Simulation summary

We ran DFT-PBEsol on the (1 0 0) facet of tetragonal GeSc₂Te₄ (I4̄m2) (11.7 Å thick layer) and found that its electron affinity (EA) is 4.40 eV.
We ran PET-MAD-S 1.6 (machine-learned potential) on a neutral vacant platinum site in orthorhombic Re₂RuPtSi₂ (Pmn2₁) (24-site supercell, all Δμ = 0 relative to the elemental phases) and found that its formation enthalpy is 2.00 eV.
We ran PBE+D3(BJ) on trigonal Pt₂SSeTe₂ (P3m1) and found that its enthalpy of formation is -0.34 eV atom⁻¹.
We ran PBE0@PBE on a 2D sheet of PtPdSe₂TeS (remark: doubtful) and found that its VBM depth below vacuum is 6.29 eV.
When monoclinic In₅GaSe₆ (Cm) is calculated with PET-MAD-S 1.6+D3(BJ) (machine-learned potential), the minimum optical phonon frequency ω_min at the Γ point (imaginary modes negative) is 38.59 1/cm.
We ran DFT-PBEsol on hexagonal RbFeCl₃ (P6₃/mmc) and found that its atomic volume is 24.2 A^3/atom.
When Be2Al3GaO8 (Pm) is calculated with DFT-PBE, the bulk modulus is 153 GPa.
We ran PW91 on a neutral vacant titanium site (site 3 of 3) in monoclinic Be₄HfTi₃Si₄ (P2/m) (24-atom supercell) and found that its D(E) averaged from about 0.4 eV below to about 0.4 eV above E_F is 0.357 states/eV per atom.